DFT results

When YNiZn (space group Pnma) is calculated with r²SCAN, the ratio of absorption cross-section to particle volume for a small sphere suspended in water at wavelengths of 400 to 700 nm is 16 μm²/μm³ and the ratio of absorption cross-section to particle volume for a small sphere suspended in water at wavelengths of 700 to 1350 nm is 4.9 μm²/μm³.